DFT results

InGaNAs, thin (11-20)-oriented layer, thickness ≈ 7 Å, indices referred to the ordered cell, Sb substituted for the outermost As | HSEsol | calculated direct gap Eg,dir 0.553 eV
NbTaSi2 in Pmm2, No. 25 | LAK | DOS within ~0.4 eV of EF 0.398 states/eV per atom
MgCdSn2O6 in R3, No. 146 | MACE-MPA-0 (machine-learned potential) | incompressibility 134 GPa
HfZrSi2 in P2_1/c, No. 14 | GGA-PBE | calculated band gap 0.00 eV
W7Mo in P-4m2, No. 115 | DFT-LDA | DOS within ~0.4 eV of EF 0.461 states/eV per atom
cadmium germanium phosphide(11-20) surface in R3m, No. 160, 4.0 Å thick | DFT-LDA | electron affinity χ 4.50 eV; vs observed: CdGeP2 (chalcopyrite, I-42d): electron affinity = 3.98 eV
4H-tin diselenide in P6_3mc, No. 186, point defect Bi(Sn), -3% biaxial strain in the (0001) plane, 1/8 doping | PBE+D3(BJ) | unit-cell parameter a 3.724 Å | lattice parameter c 12.34 Å | average nearest-neighbor distance at the 6-coordinate dopant site 2.810 Å | volume change per atom 0.019 %
RhCo(11-20) surface in R-3m, No. 166, 5.2 Å thick | GGA-PBE | magnetization M 1.43 μB/atom
L12 NbIr3(111) surface, 9.1 Å thick | GGA-PBE | DOS within ~0.2 eV of EF 0.821 states/eV per atom
ferroelectric orthorhombic hafnium oxide(100) surface, 10.4 Å thick | HSEsol (remark: doubtful: the cells may differ in a second way, such as a distortion that only some of them made, so their differences needn't come from the stated change) | calculated direct gap Eg,dir 5.669 eV; vs observed: bulk HfO2 (phase not stated): smallest direct gap = 5.9 eV
TiTaSiGe in Pmn21 | GGA-PBE | formation enthalpy -0.33 eV/atom
TiTaMo6 in P4/mmm, No. 123, point defect Pb(Ti), 1 out of 4 | GGA-PBE (remark: doubtful) | substitutional energy 3.23 eV